Task: estimate the r2SCAN meta-GGA result for a Zn atom (neighbours O at 1.87, 2.00 and 2.12 Å; H at 1.64 Å; nearest metal Ga at 2.95 Å; 1.64 Å from the defect) at interstitial H (charge -1; as H on metal; nearest metals Zn at 1.6 Å, In at 2.1 Å, Ga at 2.3 Å, Ga at 2.9 Å and Ga at 3.0 Å) in InGaZnO$_4$ quenched into the amorphous state at 270 K ps⁻¹ (remark: not checked against measurements; a learned potential made the glass; usually not the lowest form at this charge; without the cell's charged background, about 0.2 eV higher per unit of positive charge; with the core hole its sign may differ).
Answer: ΔE$_B$(Zn 1s, initial state) with respect to the pristine-film Zn average 0.41 eV and initial-state chemical shift of the Zn 1s XPS binding energy from the same atom's defect-free value -0.22 eV

Task: estimate the r2SCAN meta-GGA result for a Zn atom (bonded to 4 O; 3.35 Å from the defect) at interstitial H (charge -1; as H on metal; nearest metals Zn at 1.6 Å, Zn at 1.8 Å, Zn at 1.8 Å, Zn at 2.5 Å and Zn at 3.3 Å) in amorphous oxide of In and Zn in the atomic ratio 1:3 (remark: not checked against measurements; a learned potential made the glass; usually not the lowest form at this charge; without the cell's charged background, about 0.2 eV higher per unit of positive charge; with the core hole its sign may differ).
Answer: ΔE$_B$(Zn 1s, initial state) with respect to the pristine-film Zn average 0.02 eV and initial-state chemical shift of the Zn 1s XPS binding energy from the same atom's defect-free value -0.18 eV

Q: What does r2SCAN meta-GGA give for a Zn atom (bonded to 5 O; 3.41 Å from the defect) at interstitial H (charge -1; as H on metal; nearest metals Ga at 1.7 Å, Ga at 1.7 Å, Ga at 2.8 Å, Ga at 3.1 Å and Zn at 3.3 Å) in In-Ga-Zn oxide (amorphous, 2:1:1 metal atomic ratio) (remark: not checked against measurements; a learned potential made the glass; usually not the lowest form at this charge; without the cell's charged background, about 0.2 eV higher per unit of positive charge; with the core hole its sign may differ)?
A: The ΔE$_B$(Zn 1s, initial state) with respect to the pristine-film Zn average is 0.45 eV and the initial-state chemical shift of the Zn 1s XPS binding energy from the same atom's defect-free value is 0.16 eV.

Q: What does r2SCAN meta-GGA give for a Zn atom (bonded to 5 O; 2.66 Å from the defect) at interstitial H (charge +1; as a hydroxyl; nearest metals Zn at 2.5 Å, Zn at 2.7 Å, In at 2.7 Å, Zn at 2.7 Å and Ga at 2.8 Å) in amorphous In-Ga-Zn oxide (In:Ga:Zn = 1:3:6) (remark: not checked against measurements; a learned potential made the glass; includes a lasting rearrangement of the glass; without the cell's charged background, about 0.2 eV higher per unit of positive charge; with the core hole its sign may differ)?
A: The ΔE$_B$(Zn 1s, initial state) with respect to the pristine-film Zn average is -0.35 eV and the initial-state chemical shift of the Zn 1s XPS binding energy from the same atom's defect-free value is 0.24 eV.

Q: What does r2SCAN meta-GGA give for a Zn atom (bonded to 4 O; 2.68 Å from the defect) at an O vacancy holding two H (charge 0; as two H on metals; the missing O was bonded to 2 Ga and 1 Zn; nearest metals Zn at 1.9 Å, Ga at 1.9 Å, Ga at 2.1 Å, Ga at 3.0 Å and Ga at 3.1 Å) in In-Ga-Zn oxide (amorphous, 1:1:4 metal atomic ratio) (remark: not checked against measurements; a learned potential made the glass; includes a lasting rearrangement of the glass; with the core hole its sign may differ)?
A: The ΔE$_B$(Zn 1s, initial state) with respect to the pristine-film Zn average is 0.28 eV and the initial-state chemical shift of the Zn 1s XPS binding energy from the same atom's defect-free value is 0.00 eV.